Crystal  Space group  Case  Method  Remark  Result
Sr5Pb3F  Fmmm  N substituting for F, 1 in 4  GGA-PBEsol  -  DOS within ~0.4 eV of EF 0.658 states/eV per atom
MoNaO2  P-1  vanadium substituting for Mo (site 2 of 2), 1 of 8 replaced  GGA-PBEsol  -  DOS within ~0.4 eV of EF 0.208 states/eV per atom
Sc2PbZrO6  R3  neutral Zr-on-Sc antisite (site 1 of 2), 70-atom cell, from the pure elements  HSE  -  ΔEf 1.62 eV
(010) Al5Ni2Co2Ru surface  Amm2  8.0 Å thick layer  HSE  doubtful  electron work function 4.66 eV